Calculated properties

Within PBE+D3(BJ), trigonal AlB$_3$N$_3$P (space group P3m1, No. 156) is found to have a volume of 8.2 Å³/atom.
NbZrSi4 (space group F222) (at 2.5 GPa) was studied in GGA-PBE, where its density of states within about 0.2 eV of the Fermi energy equals 0.223 states/eV per atom.
Within GGA-PBEsol, orthorhombic Nb$_2$HfSi$_3$ (space group Cmmm, No. 65) is found to have a density of states within about 0.2 eV of the Fermi energy of 0.494 states/eV per atom.
monoclinic SnGeSeTe (space group Pm, No. 6) was studied in DFT-LDA, where its volume equals 25.4 Å³/atom.
Within revPBE, hexagonal Ge$_3$As$_4$ (space group P6$_3$/m, No. 176) is found to have a density of states within about 0.4 eV of the Fermi energy of 0.280 states/eV per atom.
Within GGA-PBE, rhombohedral AuNi$_3$Ge$_6$ (space group R$\bar{3}$m, No. 166) is found to have a highest spin magnetic moment among all atomic sites of 0.000 μ_B.
Within r²SCAN, LiRh2As (space group Fm-3m) (at 6 GPa) is found to have a lowest ω$_{opt}$(Γ) (< 0 if imaginary) of 177.2 cm^-1.
tetragonal Ga$_2$AgHf (space group P4/mmm, No. 123) ((001) in-plane biaxial strain of +3%, no out-of-plane cell relaxation) was studied in GGA-PBE, where its density of states within about 0.2 eV of the Fermi energy equals 0.361 states/eV per atom, its average v$_F$ equals 6.641 10⁵ m/s, its strain energy E$_s$ equals 20.79 meV/atom and its average of the two in-plane principal stresses (tension taken as positive) equals 5.996 GPa.